Within mTASK, Sb substituting for Te in Cs2TeO3 (P3) (1 in 6) is found to have a net spin magnetic moment per cell of 0.999 μ_B and a largest on-site spin moment of 0.210 μ_B.